formula; symmetry; case; method; remark; result
lithium aluminide; Fd-3m; anti-site disordering, long-range order parameter S = 0.75, with 1 fully ordered and 0 fully disordered; PBEsol; -; "typical nearest-neighbor distance d(Al–Al) 2.73 Å; typical separation of Al from its nearest Li neighbour 2.73 Å; typical nearest-neighbor distance d(Li–Li) 2.71 Å"
a-InGaZnO4 at a low density of 5.24 g/cm³; -; O atom (bonded to 2 Ga and 1 Zn at 1.83 to 1.96 Å), non-defective cell, melt-quench realization 7; HSE06 on r2SCAN geometries; "such values missed their lab check; a learned potential made the glass"; nuclear quadrupole coupling constant C_Q of ¹⁷O 5.23 MHz
free-standing (001) slab of polar orthorhombic (Pca21) HfO2 with 6 cation layers; -; c as polar axis, both surfaces Cl-substituted, each with 1 × (2 Cl for one O) per 26 Å², P+ and P− faces as cut; r2SCAN on r2SCAN+rVV10 geometries; not checked against measurements; energy of the uncleaved crystal above the bulk monoclinic phase (space group P21/c) 61.7 meV per cation
SiOCH, modeled as methylated amorphous SiO2 with 2.8 Si-CH3 and 1.4 OH per nm²; -; "reaction [C4H11O3Si]* + Ru(tmm)(CO)3 → [C4H11O3Si]Ru(tmm)(CO)2* + CO (Ru(tmm)(CO)3 = tricarbonyl(trimethylenemethane)ruthenium) at a full inhibitor layer of butyltrihydroxysilane (bound by Si(nBu)(OH)3 → SiC4H11O3* + H*; 2.8 per nm²), less one molecule per cell,, in-plane cell area 1.45 nm²"; r2SCAN+rVV10; "an unconfirmed saddle; one patch of a glass that a learned potential made; the slab may have a lower form"; "TS bond length of the reacting Ru–O pair 2.70 Å; TS bond length of the reacting Ru–C pair 2.70 Å"
IrAl; Pm-3m; N_i center, N2 partial pressure of 1 bar, provided no compound precipitates; r2SCAN+rVV10 on rescaled r2SCAN geometries; "not checked against measurements; the real crystal is probably full of vacancies, unlike this ideal one"; "log₁₀ solubility of N (N/host atomic ratio) at 100 °C -47.8; log₁₀ solubility of N (N/host atomic ratio) at 400 °C -28.1; log₁₀ solubility of N (N/host atomic ratio) at 800 °C -18.9"
SiC; P63mc; B on C's site at the threading edge (a-type) dislocation, 4H polytype, Burgers vector 1/3⟨11-20⟩, line along [0001], glide plane (1-100), lowest core structure found, one defect per 10.1 Å of line; HSE06 on r2SCAN geometries; "the same calculation in r2SCAN missed its lab check in Si; may not be converged with the cell's size; a better reconstructed core would probably bind less"; "defect–dislocation binding energy at E_F = E_V + 0.97 eV, positive for attraction 4.40 eV; defect–dislocation binding energy at E_F = E_V + 1.89 eV, positive for attraction 3.10 eV"
monoclinic zirconium oxide; P2_1/c; Ga_i center, in the lowest-energy configuration along its migration path; HSE06; "a rival form or path lies close; not checked against measurements"; "algebraically smallest eigenvalue of P_ij, the elastic dipole tensor, in the +1 charge state with E_F at the valence-band edge (positive if the crystal expands) 8.7 eV; elastic dipole P_mid (intermediate eigenvalue, positive for outward expansion of the crystal), charge +1, E_F = VBM 16.9 eV; largest principal value of the elastic dipole tensor in charge state +1 with the Fermi level at the VBM (positive for lattice expansion) 20.5 eV"
CH3CH adsorbed on Al-terminated θ-CuAl2(001); -; -; RPBE//rev-vdW-DF2; the same calculation in rev-vdW-DF2 missed its lab check; formation energy with CH4(g) and H2(g) as reference states 1.60 eV